Calculations on gaseous MoSCl4 (name: tetrachlorosulfidomolybdenum) with binary-encounter-Bethe (BEB) theory on Hartree-Fock orbitals with an ωB97M-V threshold (remark: not checked against measurements; Hartree-Fock's electronic state may differ from DFT's) yield an electron-impact ionization rate coefficient (Maxwellian electrons, kT = 2 eV) of 3.6e-16 m³/s, an electron-impact ionization rate coefficient (Maxwellian electrons, kT = 3 eV) of 3.4e-15 m³/s, an electron-impact ionization rate coefficient (Maxwellian electrons, kT = 5 eV) of 2.5e-14 m³/s and an electron-impact ionization rate coefficient (Maxwellian electrons, kT = 10 eV) of 1.3e-13 m³/s.
With transition-state theory on optB88-vdW//r2SCAN+rVV10, we obtain for the reaction SiH(NMe2)3 → Si(NMe2)3* + H* (SiH(NMe2)3 = tris(dimethylamino)silane) at a full inhibitor layer of (dimethylamino)trimethylsilane (bound by SiMe3(NMe2) → SiC5H14N* + ½ H2; 2.0 per nm²) on clean W(110) (1.48 nm² cell, gas at 10 Pa) (remark: not checked against measurements; a product has no bond to the surface, and might desorb; from a constrained structure, not a true saddle; other bonds change too; with estimated vibrations) a log10 of the reverse rate constant in s⁻¹ (250 °C) of -17.3.
With r2SCAN+rVV10, we obtain for an F atom (bonded to Ir of the surface) of adsorbed atomic F on (2×2)-O_fcc/Ir(111) at θ_O = 0.25 (coverage 0.98 per nm²) a bond length F-Ir (to the surface) of 1.94 Å and a height above the adsorbate-free surface's top heavy atom of 0.7 Å.
Calculations on gaseous Sn(SH)4 (name: tetrakis(sulfanyl)tin) with ωB97X-D3(BJ) yield a zero-point energy of 1.027 eV.
With r2SCAN, we obtain for a Zn atom (bonded to 4 O at 1.89 to 2.04 Å) in amorphous InGaZnO4 generated with a cooling rate of 3 K/ps (defect-free, quenched sample 4) (remark: such values missed their lab check; a learned potential made the glass) a quadrupole coupling C_Q of ⁶⁷Zn of 19.9 MHz and a field-gradient asymmetry η of 0.63.
With r2SCAN, we obtain for ordered C-for-N substitution (1 per 8 N sites) in aluminium nitride (space group #186) (wurtzite structure, neutral Al8N7C cell of symmetry Cm, in shear on (10-10) along [-12-10], other stresses relaxed) (remark: the cell distorts with no load, and only one orientation of that was followed) a distance between the Al-N neighbours that the load stretches most (at 0% shear strain) of 1.895 Å, a distance between the Al-N neighbours that the load stretches most (at 1.4% shear strain) of 1.900 Å, a distance between the Al-N neighbours that the load stretches most (at 3.5% shear strain) of 1.907 Å, a distance between the Al-N neighbours that the load stretches most (at 7% shear strain) of 1.917 Å, a distance between the Al-N neighbours that the load stretches most (at 10.5% shear strain) of 1.928 Å and a distance between the Al-N neighbours that the load stretches most (at 14% shear strain) of 1.938 Å.
Calculations on a free-standing (010) film of 6 cation layers cut from polar orthorhombic (Pca21) ZrO2 (polar axis c, with 1 H2O taken up on each face per 27 Å² cell) with r2SCAN on r2SCAN+rVV10 geometries (remark: not checked against measurements; sensitive to the arrangement of H) yield a magnitude of the difference between its faces' vacuum levels of 0.00 eV.
Calculations on bis(cyclopentadienyl)dimethylhafnium adsorbed on a full inhibitor layer of bis(dimethylamino)dimethylsilane (bound by SiMe2(NMe2)2 + H* → SiC4H12N* + C2H7N; 2.1 per nm²) on amorphous SiO2 with 4.1 OH per nm² (1.45 nm² cell) with transition-state theory on ωB97M-V//r2SCAN+rVV10 (remark: not checked against measurements; one patch of a glass that a learned potential made; the slab has a lower form; with estimated vibrations) yield a Arrhenius activation energy of molecular desorption (250 °C) of 0.85 eV, a log10 of the rate constant of molecular desorption in s⁻¹ (150 °C) of 7.6, a log10 of the rate constant of molecular desorption in s⁻¹ (250 °C) of 9.6 and a log10 of the rate constant of molecular desorption in s⁻¹ (350 °C) of 10.9.
Calculations on the reaction of adsorbed NH3 with adsorbed O to give adsorbed NH2 and adsorbed OH on Mo(110) pre-covered with 8.0 O atoms per nm² (1.12 nm² cell) with r2SCAN+rVV10//rev-vdW-DF2 (remark: not checked against measurements) yield a reaction energy (each species adsorbed separately) of 0.25 eV.
Calculations on the reaction Si-O + HF → Si-F + H-O of one molecule with one Si-O bond in amorphous Al2SiO5 network (at one 1.58 Å bond picked for a low transition state, with the attacked Si bonded to 4 O, and the leaving O to 1 Si and 1 Al at an angle of 142° to the bond) with transition-state theory on r2SCAN+rVV10 (remark: not checked against measurements; a learned potential made the glass; other bonds change too; the search is unsure in glasses with a metal; the highest of 4 saddles; the H passes by way of another atom; the attacked bond doesn't fully break; no tunnelling or back reaction) yield a log10 of the rate constant in s⁻¹ (once the molecule is beside the bond, 400 °C) of 7.7, a log10 of the rate per bond in s⁻¹ (in equilibrium with the gas at 1 bar, 400 °C) of 5.8, a log10 of the rate constant in s⁻¹ (once the molecule is beside the bond, 900 °C) of 9.7 and a log10 of the rate per bond in s⁻¹ (in equilibrium with the gas at 1 bar, 900 °C) of 5.7.
Calculations on the F + Cr system (two neutral atoms in free space) (lowest electronic state found, head-on collision, by centre-of-mass energy) with scalar-relativistic MP2 (remark: not checked against measurements) yield a distance of closest approach (at 1 eV) of 1.328 Å, a distance of closest approach (at 3 eV) of 1.280 Å, a distance of closest approach (at 10 eV) of 1.167 Å, a distance of closest approach (at 30 eV) of 0.991 Å, a distance of closest approach (at 100 eV) of 0.752 Å and a distance of closest approach (at 300 eV) of 0.565 Å.
Calculations on wz-AlN:Zn,Sn with 8.33% Zn and 8.33% Sn as percentages of all cation sites (stress-free, one quasi-random Al40Zn4Sn4N48 cell, single domain) with PBEsol (remark: not checked against measurements) yield an elastic constant C11 of 347 GPa, an elastic constant C12 of 131 GPa, an elastic constant C13 of 105 GPa, an elastic constant C33 of 329 GPa and an elastic constant C44 of 97 GPa.
Calculations on N on O's site in amorphous In-Ga-Zn oxide (In:Ga:Zn = 2:3:1) (mean over 5 sites with 2 In + 1 Ga around the defect's anion, Fermi level at the conduction band minimum, against ½N2 and ½O2) with HSE06 (remark: a learned potential made the glass; not checked against measurements, and a related check on crystals missed; a single hole may be bound too weakly) yield a formation energy (charge 0) of 4.69 eV.
Calculations on the second intermediate state on the reaction path for Si–O bond rupture by H3PO4 in water-solvated Si(OSiH3)2(OH)-OH (cluster model for SiO2) (3 further explicit waters, etchant at 1 mol/L, associative path; at this point: adduct) with ωB97M-V/SMD//B3LYP-D4 yield a Si-O Wiberg bond order (bond to the leaving group) of 0.38, an intrinsic atomic orbital charge on the central Si of 1.88 e and an intrinsic atomic orbital charge on the leaving O of -0.69 e.
Calculations on the reaction [CH3O3S]* + Ru(EtCp)2 → EtCp* + [CH3O3S]Ru(EtCp)* (Ru(EtCp)2 = bis(ethylcyclopentadienyl)ruthenium) at a full inhibitor layer of methanesulfonic acid (bound by MeSO3H → CH3SO3* + ½ H2; 5.7 per nm²), less one molecule per cell, on clean Ru(0001) (1.57 nm² cell) with optB88-vdW//r2SCAN+rVV10 (remark: not checked against measurements; from a constrained structure, not a true saddle) yield a transition-state energy (relative to the separated reactants) of 6.00 eV and an activation barrier (from the adsorbed state) of 7.02 eV.
Calculations on a Si self-interstitial in tetragonal lanthanum disilicide (space group #141) with RPBE (remark: the same calculation in r2SCAN missed its lab check on diffusion in compounds; a lower path may exist) yield a migration barrier (in the basal plane) of 0.66 eV, an activation energy of diffusion, formation plus migration (in the basal plane, stoichiometric crystal at 300 °C) of 2.93 eV, a migration barrier (along c) of 0.83 eV and an activation energy of diffusion, formation plus migration (along c, stoichiometric crystal at 300 °C) of 3.11 eV.
Calculations on a WSe2-MoSe2-WSe2 sandwich structure with AbA-CaC-AbA stacking order (sites lettered from the bottom, anions in capitals, strained to a common lattice) with r2SCAN+rVV10 (remark: not checked against measurements) yield a spacing between the facing atomic planes of layers 1 and 2 (from the bottom) of 3.271 Å and a spacing between the facing atomic planes of layers 2 and 3 (from the bottom) of 3.271 Å.
With HSE06 on r2SCAN+rVV10 geometries, we obtain for an SnS-type monolayer of GeS (at +2% biaxial strain, relaxed from a polar start) (remark: not checked against measurements) an in-plane 2D polarization of 533 pC/m and an effective charge of a metal atom over its polar displacement of 3.8 e.
Calculations on Pca2₁ HfO2 with Zr on 25% of cation sites, the dopants filling neighbouring cation planes one after another along b (stress-free, Hf24Zr8O64 cell, uniform polarization reversal with oxygen crossing the cation planes, through Pbcm) with HSE06 on r2SCAN+rVV10 geometries yield a calculated band gap (at the transition state) of 5.74 eV.
With r2SCAN+rVV10, we obtain for a top Sc atom (originally bonded to 5 F) carrying 3 acac (the surface has 3 F fewer) on fivefold-coordinated site on ScF3(100) (1.62 nm² cell) (remark: a state may be metastable; includes a rearrangement of the surface) a Bader charge of the Sc atom of 2.19 e, a total Bader charge of the ligands of -2.00 e, an outward displacement of the Sc atom of 1.67 Å, a length of the Sc atom's shortest bond to the surface of 2.01 Å and a number of the Sc atom's remaining bonds to the surface of 2.
Calculations on a Ga atom (bonded to 5 O; 2.65 Å from the defect) at an O vacancy holding one H (charge -1; as H on metal; the missing O was bonded to 4 Ga; nearest metals Ga at 1.2 Å, Ga at 1.5 Å, Ga at 3.2 Å, Ga at 3.4 Å and Ga at 3.4 Å) in amorphous form of Ga2O3 with LAK on r2SCAN geometries (remark: such values missed their lab check; a learned potential made the glass; metals trap two of the electrons, and in HSE06 such forms are almost never as stable as charge +1) yield a quadrupole coupling C_Q of ⁷¹Ga of 23.0 MHz.
Calculations on O-vacancy defect in a-In-Ga-Zn-O of metal composition In:Ga:Zn = 2:1:1 (atomic) (mean over samples) with HSE06 (relaxed in HSE06) + transition-state theory with r2SCAN prefactors (remark: a learned potential made the glass; not checked against measurements) yield an activation energy of the defect's diffusivity (charge +2, 100 to 400 °C) of 1.27 eV.
With ωB97M-V//r2SCAN+rVV10, we obtain for HBr on hydroxylated hexagonal La2O3(0001) at 10.0 OH nm⁻² (coverage 0.83 per nm², reacted: split into Br (on La) and H (on O), 1 Br-H bond opened) (remark: not checked against measurements; one of several forms of this termination; the surface is metastable, as it has a lower form; other products may be lower) a reactive adsorption energy from the gas (negative if exothermic) of -2.35 eV.
Calculations on wurtzite ZnO alloyed with Be at 25% of the cation sites (stress-free, one quasi-random Zn36Be12O48 cell, lowest unconstrained path found for polarization reversal in 48 formula units) with HSE06 on r2SCAN+rVV10 geometries yield a calculated band gap (at the transition state) of 3.26 eV.
Calculations on gaseous WCl2⁻ (quartet, anion of: tungsten dichloride) with ωB97X-D3(BJ) (remark: a ground state's spin is unsure) yield a Hirshfeld charge on the W atom of -0.28 e, a Hirshfeld charge on each Cl atom of -0.36 e, a Hirshfeld spin population on the W atom of 2.83 and a Hirshfeld spin population on each Cl atom of 0.09.
With r2SCAN on r2SCAN+rVV10 geometries, we obtain for a surface O atom (bonded to 5 Mg; level with the surface's top heavy atom; one of 16 alike) of clean (100) surface of MgO a Bader charge of O (ground state) of -1.67 e and a Bader charge of O (with the core hole, counting its charge) of -0.93 e.
With r2SCAN, we obtain for a free-standing wire, 1.64 nm across and running along [100], of tetragonal tantalum monoarsenide (space group #109) (42 atoms per repeat, as Ta21As21) (remark: this method missed its lab check on elements' work functions; partly reconstructed from the ideal cut; magnetic here, unlike the bulk, perhaps spuriously) a work function of 3.91 eV.
With RPBE on r2SCAN geometries, we obtain for the recoil ejection of Cl from the surface of pristine Cu(110) after an uptake of 8.4 Cl atoms nm⁻² (kick along the outward normal to the Cl atom, which has 2 Cl-Cu bonds to the surface and is outermost, 0.72 nm² cell at 0 K) (remark: the same calculation in r2SCAN missed its lab check on differences between elements' cohesive energies) a frozen-atom removal energy (to take neutral Cl far away with every atom frozen) of 2.86 eV.
With LC-ωPBE-D3(BJ)/SMD//B3LYP-D4, we obtain for Si nitride Si-N bond cleavage by H3PO4 + H3O⁺ (Si(NHSiH3)2F-NHSiH3 cluster, water as solvent) (3 further explicit waters, etchant at 1 mol/L, its parts already together, associative path) (remark: this method missed its lab check; ωB97M-V's Si-N barriers are far below those from measured etch rates) a Gibbs energy barrier at 25 °C (largest rise from the reactants or any minimum reached first) of 17.9 kJ/mol and a log10 of the Eyring rate per bond in s⁻¹ (25 °C, 1 mol/L of preassociated etchant) of 9.6.
With r2SCAN+rVV10, we obtain for CF2/OH:4H-SiC(0001), with each top-layer Si bonded to a single OH (coverage 1.02 per nm², reacted: CHF2 (with H from the surface, on O)) (remark: not checked against measurements; an idealized termination; other products may be lower) a reactive adsorption energy from the gas (negative if exothermic) of -2.62 eV.
Calculations on an O atom (bonded to 4 In; 3.91 Å from the defect) at interstitial H (charge +1; as a hydroxyl; nearest metals In at 2.6 Å, In at 2.6 Å, In at 2.9 Å, In at 3.0 Å and In at 3.2 Å) in amorphous In2O3 with r2SCAN (remark: not checked against measurements; a learned potential made the glass; without the cell's charged background, about 0.2 eV higher per unit of positive charge; with the core hole its sign may differ) yield an initial-state O 1s binding-energy shift (relative to its element's mean in the defect-free film) of 0.28 eV and an initial-state O 1s binding-energy shift (relative to the same atom without the defect) of 0.06 eV.
With HSE06 (partly with r2SCAN force constants) + T-matrix, we obtain for Ge on the Be site in α-beryllium monoxide (neutral) (remark: not checked against measurements) a resonant phonon-scattering frequency of 2.9 THz.